Calculated properties

formula & system & theory & Ni self-force constant along the softest principal axis [eV/Å²] & middle eigenvalue of the on-site force-constant matrix of Ni [eV/Å²] & largest eigenvalue of the on-site force-constant matrix of Ni [eV/Å²] \\
\hline
monoclinic Ga2O3 & nickel-on-gallium substitution (Ni_Ga), octahedrally coordinated Ga site, q = +1 & r2SCAN meta-GGA & 27.7 & 32.2 & 32.4 \\
InP & nickel-on-indium substitution (Ni_In), charge state -1, 2 unpaired electrons & r2SCAN meta-GGA & 6.5 & 6.5 & 8.4 \\